K₄Cu₂Sb₃Te₈ (P-3m1, No. 164), metal: K | r²SCAN | cathodic limit vs. K 1.98 V | gravimetric potassium storage capacity in the initial reduction step 48 mAh/g | upper limit of the electrochemical stability window vs. K 2.12 V | Qox (first step, K extraction) 14 mAh/g